Computed values

monoclinic GeSi$_{3}$O$_{8}$ (space group P2/m), biaxially strained by +2% in the (001) plane by GGA-PBEsol => hole effective mass (harmonic mean over directions) 1.276 m0, strain energy per atom 10.25 meV atom⁻¹, mean biaxial stress (tension positive) 10.24 GPa
tetragonal Sc$_{2}$AsPO$_{8}$ (space group I-4m2) by r²SCAN => hole effective mass (harmonic mean over directions) 3.023 m0
WMoSe2Te2 (space group P-6m2) by DFT-LDA => hole effective mass (harmonic mean over directions) 0.625 m0
Mo2STe3 (space group Imm2), -0.5% biaxial strain in the (010) plane by rev-vdW-DF2 => hole effective mass (harmonic mean over directions) 0.905 m0, strain energy per atom 0.717 meV atom⁻¹, mean biaxial stress (tension positive) -0.870 GPa
cubic trigermanium tetranitride (space group I-43d), ε_[110] = +2.4%, uniaxial by DFT-LDA (remark: doubtful) => hole effective mass (harmonic mean over directions) 1.470 m0
orthorhombic K$_{2}$AuF$_{5}$ (space group Cmcm) by DFT-LDA => hole effective mass (harmonic mean over directions) 3.650 m0
monoclinic Mg$_{3}$Zn$_{3}$SSe$_{5}$ (space group Cm), biaxially strained by +0.75% in the (001) plane by r²SCAN => hole effective mass (harmonic mean over directions) 0.418 m0, strain energy per atom 0.899 meV atom⁻¹, mean biaxial stress (tension positive) 0.832 GPa
rhombohedral Ge$_{3}$Si$_{3}$N$_{8}$ (space group R-3m) by GGA-PBEsol => hole effective mass (harmonic mean over directions) 0.824 m0, Voigt–Reuss–Hill shear modulus 205.4 GPa, Young's modulus E in the Hill approximation 490.6 GPa, elastic constant C$_{11}$ 584.5 GPa, elastic constant C$_{12}$ 128.9 GPa
tetragonal KYInTaO$_{6}$ (space group P4mm), in the KYBiTaO$_{6}$ lattice by PBE+D3(BJ) => hole effective mass (harmonic mean over directions) 1.808 m0
InNbO4 (space group Cmmm) by GGA-PBE => hole effective mass (harmonic mean over directions) 1.878 m0
ScTeCl, 2D slab, uniaxial strain of +2% parallel to the shortest primitive vector by r2SCAN+rVV10 => hole effective mass (harmonic mean over directions) 1.679 m0
rhombohedral PZT 60/40 (space group R3m), biaxially strained by -1.2% in the (0001) plane by DFT-LDA => hole effective mass (harmonic mean over directions) 0.721 m0
orthorhombic KScBr$_{4}$ (space group Cmmm), +1.5% [001]/[100] shear strain by GGA-PBE => hole effective mass (harmonic mean over directions) 2.691 m0, strain energy per atom 0.406 meV atom⁻¹, tangential stress 0.235 GPa
CsNaF2 (space group R-3m), +1.5% biaxial strain in the (0001) plane by r²SCAN (remark: doubtful) => hole effective mass (harmonic mean over directions) 2.928 m0
Mo$_{2}$Se$_{3}$Te, 2D slab by GGA-PBEsol => hole effective mass (harmonic mean over directions) 0.664 m0
SnSi5Ge6 (space group Cm) by GFN1-xTB (tight binding) (remark: doubtful: the gap is so narrow that the bands may be inverted) => hole effective mass (harmonic mean over directions) 0.169 m0